Computed values

bare (010) β-Ga$_{2}$O$_{3}$, surface Ga atom (bonded to 3 O, and to Mo of the adsorbate; level with the adsorbate-free surface's top heavy atom) beside intact adsorbed Mo(CO)6, surface concentration Γ = 0.73 nm⁻² by r²SCAN on r²SCAN+rVV10 geometries (remark: the surface is metastable, as it has a lower form) -> Bader charge of Ga (ground state) 1.63 e, Bader charge of Ga (with the core hole, counting its charge) 1.80 e
ordered Hf$_{0.5}$Zr$_{0.5}$O$_{2}$ (Pc), defect pair of W incorporated on the Hf sublattice and Ga incorporated on the Hf sublattice, polar orthorhombic phase, Hf and Zr in alternate (001) planes, charge +1, atom: Ga with 6 O at 1.94 to 2.26 Å, part of the defect by r2SCAN meta-GGA -> Bader charge of Ga (ground state) 1.98 e
Si(100)-(2×1):H,NH$_{2}$ with one of each on every dimer and all NH$_{2}$ along the same edge of the row, Ga atom (bonded to 3 C, and to N of the surface) of intact adsorbed GaEt3, surface concentration Γ = 0.85 nm⁻² by r²SCAN on r²SCAN+rVV10 geometries -> Bader charge of Ga (ground state) 1.27 e, Bader charge of Ga (with the core hole, counting its charge) 1.52 e, adsorbate's gain of Bader electrons with the core hole (which overstates the charge transfer) 0.16
bare GaN(10-10), surface Ga atom (bonded to 3 N, and to O of the adsorbate; level with the adsorbate-free surface's top heavy atom; Ga-N 1.91 to 1.94 Å, Ga-adsorbate O 2.08 Å) beside intact adsorbed CO2, coverage 1.01 per nm² by r²SCAN on r²SCAN+rVV10 geometries -> Bader charge of Ga (ground state) 1.65 e, Bader charge of Ga (with the core hole, counting its charge) 1.91 e
GaSb, Ga antisite on the Sb site, charge -2, atom: Ga with 4 Ga at 2.42 to 2.43 Å, part of the defect by r2SCAN meta-GGA -> Bader charge of Ga (ground state) 0.02 e, change in the Bader charge of Ga (from the perfect crystal) -0.29 e
GaAs, defect pair of an As monovacancy and a Ga antisite on the As site, in the q = +1 charge state by r2SCAN meta-GGA -> Bader charge of Ga (one atom 3.5 Å from the defect's centre) 0.45 e, Bader charge of As (mean over 2 atoms 5.0 Å from the defect's centre) -0.66 e, Bader charge of Ga (one atom 5.0 Å from the defect's centre) 0.59 e, Bader charge of As (mean over 2 atoms 5.1 Å from the defect's centre) -0.66 e, Bader charge of As (one atom 5.3 Å from the defect's centre) -0.64 e, Bader charge of As (mean over 2 atoms 5.6 Å from the defect's centre) -0.65 e
4H-SiC, defect pair of Ga incorporated on the Si sublattice and Cl incorporated on the C sublattice, 4H polytype, charge -2, on the C site with 4 Si at 1.88 to 1.90 Å and the Si site with 4 C at 1.88 to 1.89 Å, atom: Ga with 3 C at 1.94 Å and 1 Cl at 2.30 Å, part of the defect by r2SCAN meta-GGA -> Bader charge of Ga (ground state) 1.28 e
bixbyite In$_{2}$O$_{3}$, defect pair of W incorporated on the In sublattice and Ga incorporated on the In sublattice, charge +3, on the In site with 6 O at 2.13 to 2.23 Å, atom: Ga with 5 O at 1.89 to 2.07 Å, part of the defect by r2SCAN meta-GGA -> Bader charge of Ga (ground state) 1.93 e
GaP, defect pair of H at an interstitial site and N incorporated on the P sublattice, in the q = -1 charge state by r2SCAN meta-GGA -> Bader charge of Ga (mean over 2 atoms 1.5 Å from the defect's centre) 1.04 e, Bader charge of Ga (mean over 2 atoms 2.9 Å from the defect's centre) 0.99 e, Bader charge of P (mean over 4 atoms 3.2 Å from the defect's centre) -0.79 e, Bader charge of Ga (mean over 2 atoms 3.6 Å from the defect's centre) 0.81 e, Bader charge of P (mean over 2 atoms 3.8 Å from the defect's centre) -0.80 e, Bader charge of P (one atom 4.3 Å from the defect's centre) -0.80 e
amorphous InGaZnO4 with 6.9 OH per nm², surface Ga atom (bonded to 4 O, and to N of the adsorbate; 1.0 Å below the adsorbate-free surface's top heavy atom; one of 2 alike) beside intact adsorbed In(NMe2)3, coverage 0.86 per nm² by r²SCAN on r²SCAN+rVV10 geometries (remark: one small patch, and a learned potential made the glass; the surface is metastable, as it has a lower form) -> Bader charge of Ga (ground state) 1.87 e, Bader charge of Ga (with the core hole, counting its charge) 2.25 e, range of the initial-state Ga 2p3/2 shifts over the like atoms (highest less lowest) 0.23 eV
Ga interstitial in a-W$_{39}$Si$_{23}$N$_{38}$, optimized from starting points in the largest free-volume pockets, avg. over sites by r2SCAN meta-GGA (remark: a learned potential made the glass) -> Bader charge of Ga (at the easiest hop's saddle) 0.67 e, Bader volume of Ga (at the easiest hop's saddle) 13.7 Å³, magnetic moment of Ga (at the easiest hop's saddle) 0 μB, distance from Ga to its nearest atom (at the easiest hop's saddle) 1.96 Å
Ge(100)-(2×1), with one H on each dimer atom, Ga atom (in C2H6Ga; bonded to 2 C, and to Ge of the surface) of reacted GaMe3 (split into C2H6Ga (on Ge) and CH3 (on Ge)), coverage 0.78 per nm² by r²SCAN on r²SCAN+rVV10 geometries (remark: other products may be lower) -> Bader charge of Ga (ground state) 1.02 e, Bader charge of Ga (with the core hole, counting its charge) 1.08 e, adsorbate's gain of Bader electrons with the core hole (which overstates the charge transfer) 0.60
BAs (F-43m), gallium on a boron site at a coherent twin boundary (CTB) on (111), rotational twin, charge state 0 by r²SCAN (VASP) -> Bader charge of Ga (on the site nearest the fault plane) 0.6 e, shortest Ga-As distance (on the site nearest the fault plane) 2.297 Å, displacement of Ga off its site (on the site nearest the fault plane) 0.01 Å, Bader charge of Ga (far from the fault) 0.6 e, shortest Ga-As distance (far from the fault) 2.295 Å, displacement of Ga off its site (far from the fault) 0.00 Å
Nb$_{4}$N$_{3}$ (I4/mmm), vacancy-assisted Ga migration, Nb-site substitutional–vacancy pair, vacancy also on the Nb site by r2SCAN meta-GGA -> Bader charge of Ga (in the lowest state) 0.72 e, magnetic moment of Ga (in the lowest state) 0 μB, relaxation volume (in the lowest state) -4.1 Å³, shortest Ga-N distance (in the lowest state) 2.23 Å, shortest Ga-Nb distance (in the lowest state) 2.75 Å
bare In0.5Ga0.5As(110), surface Ga atom (bonded to 3 As, and to O of the adsorbate; 0.6 Å below the adsorbate-free surface's top heavy atom) beside intact adsorbed iPrOH, coverage 0.69 per nm² by r²SCAN on r²SCAN+rVV10 geometries (remark: the alloy is an ordered stand-in) -> Bader charge of Ga (ground state) 0.86 e, Bader charge of Ga (with the core hole, counting its charge) 0.82 e
Ti$_{3}$SiC$_{2}$ (P6$_{3}$/mmc), Ga diffusing interstitially by r2SCAN meta-GGA -> Bader charge of Ga (in the lowest state) -0.77 e, magnetic moment of Ga (in the lowest state) 0 μB, relaxation volume (in the lowest state) 12.0 Å³, shortest Ga-Ti distance (in the lowest state) 2.71 Å, shortest Ga-Si distance (in the lowest state) 2.94 Å